First-principles data

We ran r2SCAN+rVV10 on C₂₄H₂₀AsI (space group #82) and found that its electrons per atom (filled shells, I 5p) is 5.8 and its band centre from the valence band top (filled shells, I 5p) is -0.06 eV.